DFT results

With HSE06 on HSE06+D3(BJ) geometries, we obtain for an added F atom (bonded to 1 H at 1.02 Å; 0.9 Å into the amorphous SiO2 from the interface) at an S vacancy with added 2 F (charge 0; 0.8 Å into the monolayer MoS2 from the interface) in a stack of amorphous SiO2 on monolayer MoS2 (remark: one small model of the interface) an IAO partial charge on F in the ground state of -0.62 e.

Calculations on an added F atom (bonded to 1 Al at 1.76 Å and 1 In at 2.34 Å with an angle of 121°; 0.7 Å into the amorphous InGaZnO4 from the interface) at an O vacancy with added H and F (charge +2; 0.6 Å into the amorphous InGaZnO4 from the interface) in a stack of amorphous InGaZnO₄ capped with amorphous Al₂O₃ with HSE06 (remark: one small model of the interface; includes a wider rearrangement of the stack; an unsure alignment) yield an IAO partial charge on F in the ground state of -0.52 e.